DFT results

Compound & Symmetry & Case & Theory & Result \\
\hline
Si3Y & Cmcm & 2 GPa & PBEsol & B_0 104 GPa \\
CaMgRb2Sb2 & P-4m2 & -1% strain applied along the [001] axis & HSE06 & volume 37.3 A^3/atom \\
La2Mo2Al2C & C2/m & - & r2SCAN & volume 20.8 A^3/atom \\
Mo5Cu2 & C2/m & - & BEEF-vdW & electronic DOS in a window of about ±0.2 eV centered on the Fermi energy 0.730 states/eV per atom \\
AgAlO2 (silver aluminate) & R-3m & at the lattice parameters of AgGaO2 & r2SCAN & mean nearest-neighbour distance 2.017 Å; average distance from the Al site to its 6 nearest neighbors 1.970 Å \\
Co5Cr2Mn & Cmmm & - & SOGGA & formation energy per atom 0.00 eV atom⁻¹ \\
PdO2F & C2221 & +3% biaxial strain in the (010) plane & PBEsol & electronic DOS in a window of about ±0.2 eV centered on the Fermi energy 0.525 states/eV per atom; strain energy E_s 8.176 meV atom⁻¹; avg. in-plane stress (+ = tension) 3.341 GPa \\
AgAuV6 & Pm-3 & - & PET-MAD-S 1.6 (machine-learned potential) & lowest zone-centre optic mode frequency (negative when imaginary) 80.47 cm^-1 \\
Cu6S4Se3TeV2 & Cm & - & HSE06 & calculated band-gap energy 1.65 eV \\
As4LiPt3Sr2 & P-4m2 & - & mBEEF & calculated band-gap energy 0.00 eV \\
AsPPb2Rb2 & R3m & - & r2SCAN & harmonic mean of the directional hole effective masses 0.448 m₀ \\
AgAsBaO4 & P-42c & - & PBEsol & formation energy per atom -1.55 eV atom⁻¹ \\
NOCl (nitrosyl chloride) & Pnma & - & r2SCANh & calculated lowest direct band-gap energy E_dir 2.814 eV \\
Al7As3Bi4 & R3m & - & SevenNet-l3i5 (machine-learned potential) & formation energy per atom -0.12 eV atom⁻¹ \\
LaGeNO2 & Pmma & on the lattice of LaTiNO2 & r2SCAN & calculated band-gap energy 0.00 eV \\
MoO5Sb & C2/c & 4 GPa & r2SCAN & D_calc 5.964 g/cm³; mean nearest-neighbour distance 1.914 Å; average distance from the Sb site to its 4 nearest neighbors 1.975 Å \\